{"formula": "(2×1)-reconstructed Si(100) surface with each dimer capped by one NH2 and one H and all NH2 on the same side of the row", "case": "band of the scissor of NH2 bonded to Si (3 modes per cell) at the reacting site after the step N-H* + MoO2Cl2 → N-MoO2Cl* + HCl, 1.2 nm² cell", "xc": "DFT (PBEsol)", "remark": "the product may have lower forms", "ω_harm (intensity-weighted mean) [1/cm]": 1496}
{"formula": "α-quartz SiO2", "sg": "P3221", "case": "Hf_Si-C_Si pair, charge +1, C1 symmetry, local vibrational mode: the highest of 2, mainly a stretch of O-C", "xc": "HSE06 at r2SCAN's lattice", "remark": "its lab check passed, but had no case like this", "harmonic vibrational wavenumber [1/cm]": 1633}